Calculated properties

- a 4-atom Pt cluster on Rh(111), lowest flat-lying form: PBEsol minimum Pt-Pt interatomic distance in the cluster 2.54 angstrom, d_min to surface Rh 2.52 angstrom, Bader net charge on the supported cluster (positive = electron-deficient) -0.62 e, Hirshfeld net spin population N↑ − N↓ of the cluster 0.0 Bohr magnetons, adhesion energy relative to the free cluster frozen in its supported geometry (positive = bound) 12.05 eV